DFT results

1. InGaZnO4 in a low-density amorphous state at 5.53 g/cm³, H atom (neighbours Zn at 1.73 Å (which has 4 O), Zn at 1.76 Å (3 O); nearest O at 2.38 and 2.59 Å) at interstitial H (charge 0; as H on metal; nearest metals Zn at 1.7 Å, Zn at 1.8 Å, Ga at 2.6 Å, Ga at 3.3 Å and Zn at 3.3 Å): LAK on r2SCAN geometries (remark: a learned potential made the glass; this form is never the stable one in HSE06) s-channel spin population in the atom's projector augmented-wave sphere 0.154 electrons